Simulation summary

ωB97X-D3(BJ) run on gaseous Rh(acac)(C4H6)⁻, doublet, anion of: (acetylacetonato)(butadiene)rhodium finished: charge on the Rh atom from Hirshfeld population analysis (HPA) = 0.24 e, Hirshfeld charge on the acac ligand = -0.57 e, Hirshfeld charge on the butadiene ligand = -0.67 e, Hirshfeld Nα − Nβ for the Rh atom = 0.70, Hirshfeld spin population on the acetylacetonato ligand = 0.04, Hirshfeld spin population on the butadiene ligand = 0.26
ωB97X-D3(BJ) run on gaseous RhOF⁻, quartet, anion of: fluorooxorhodium finished: charge on the Rh atom from Hirshfeld population analysis (HPA) = 0.07 e, charge on the O atom from Hirshfeld population analysis (HPA) = -0.56 e, charge on the F atom from Hirshfeld population analysis (HPA) = -0.51 e, Hirshfeld Nα − Nβ for the Rh atom = 2.17, Hirshfeld Nα − Nβ for the O atom = 0.73, Hirshfeld Nα − Nβ for the F atom = 0.09
ωB97X-D3(BJ) run on gaseous Rh(C4H6), name: (butadiene)rhodium finished: charge on the Rh atom from Hirshfeld population analysis (HPA) = 0.24 e, Hirshfeld charge on the butadiene ligand = -0.24 e, Hirshfeld Nα − Nβ for the Rh atom = 0.86, Hirshfeld spin population on the butadiene ligand = 0.14
ωB97X-D3(BJ) run on gaseous RhCp(C2H4)(CO)⁻, doublet, anion of: carbonyl(cyclopentadienyl)(ethylene)rhodium finished: charge on the Rh atom from Hirshfeld population analysis (HPA) = 0.25 e, Hirshfeld partial charge on the cyclopentadienyl (Cp) ligand = -0.56 e, Hirshfeld charge on the C2H4 ligand = -0.33 e, CO ligand charge (Hirshfeld) = -0.36 e, Hirshfeld Nα − Nβ for the Rh atom = 0.51, integrated spin density on the cyclopentadienyl moiety (Hirshfeld partitioning) = 0.17
ωB97X-D3(BJ) run on gaseous RhI2⁺, triplet, rearranged, cation of: rhodium diiodide finished: charge on the Rh atom from Hirshfeld population analysis (HPA) = 0.47 e, Hirshfeld charge q(I) per atom = 0.27 e, Hirshfeld Nα − Nβ for the Rh atom = 1.72, Hirshfeld spin population on each I atom = 0.14
ωB97X-D3(BJ) run on gaseous Rh(EtCp)(cod)⁻, doublet, anion of: (1,5-cyclooctadiene)(ethylcyclopentadienyl)rhodium (remark: the ion is at best metastable) finished: charge on the Rh atom from Hirshfeld population analysis (HPA) = 0.33 e, Hirshfeld group charge of the ethyl-substituted Cp ligand = -0.62 e, Hirshfeld charge on the 1,5-cyclooctadiene ligand = -0.71 e, Hirshfeld Nα − Nβ for the Rh atom = 0.71, Hirshfeld spin population on the ethylcyclopentadienyl ligand = 0.17, Hirshfeld spin population on the 1,5-cyclooctadiene ligand = 0.12
ωB97X-D3(BJ) run on gaseous RhMe, name: methylrhodium (remark: a ground state's spin is unsure) finished: charge on the Rh atom from Hirshfeld population analysis (HPA) = 0.23 e, methyl ligand Hirshfeld charge q(Me) = -0.23 e, Hirshfeld Nα − Nβ for the Rh atom = 1.93, Hirshfeld spin population on the methyl ligand = 0.07
ωB97X-D3(BJ) run on gaseous Rh(NO)⁻, doublet, anion of: nitrosylrhodium finished: charge on the Rh atom from Hirshfeld population analysis (HPA) = -0.56 e, Hirshfeld charge on the nitrosyl ligand = -0.44 e, Hirshfeld Nα − Nβ for the Rh atom = 0.80, Hirshfeld spin population on the nitrosyl ligand = 0.20